Computed values

| formula | case | method | remark | lower limit of log10 of the uptake rate on H-terminated Si over that on SiO2 (150 °C) | lower limit of log10 of the uptake rate on H-terminated Si over that on SiO2 (250 °C) | lower limit of log10 of the uptake rate on H-terminated Si over that on SiO2 (350 °C) | upper limit of log10 of the uptake rate on H-terminated Si over that on SiO2 (150 °C) | upper limit of log10 of the uptake rate on H-terminated Si over that on SiO2 (250 °C) | upper limit of log10 of the uptake rate on H-terminated Si over that on SiO2 (350 °C) |
|---|---|---|---|---|---|---|---|---|---|
| H/Si(100)-(2×1) (1 H per dimer atom) vs a-SiO2 (OH density 4.1 nm⁻²) | initial uptake of (cyclopentadienyl)trimethoxohafnium with no inhibitor, precursor gas at 10 Pa | transition-state theory on r²SCAN+rVV10 (no better than guessing on published processes) | this method missed its lab check on sticking probabilities; first steps on ideal surfaces, not a film's selectivity; one patch of a glass that a learned potential made; the limits are for a further step that takes 1 s or no time; the slab has a lower form; this approach missed its lab check on selectivity | -16.3 | -14.7 | -13.0 | -10.7 | -10.2 | -9.3 |